Computed values

Q: What does DFT (PBEsol) give for Mg4SnS5 (Immm) (remark: without LO-TO splitting)?
A: The highest phonon wavenumber at q = 0 (without LO–TO splitting) is 338 cm-1.